1. HgMgS$_{2}$ (space group #156), uniaxial [0001] strain of +1%: PBE0@PBE calculated E$_{g}$ 2.35 eV